First-principles data

crystal & space group & system & theory & computed energy band gap [eV] \\
\hline
Bi$_{4}$Sc$_{7}$Zr & I$\bar{4}$2m & lattice fixed to that of ZrSc$_{7}$Sb$_{4}$ & HSE06 & 0.0 \\
CaMgIn2 & Fm-3m & - & HSE06 & 0.0 \\